Simulation summary

crystal; symmetry; method; remark; energy of mixing from CaMgTl2Cl6 and CaMgTl2Br6 in the R-3 structure [meV/atom]
Br3CaCl3MgTl2; P1; DFT-LDA; doubtful: it includes the strain energy of another functional's geometry; -6.598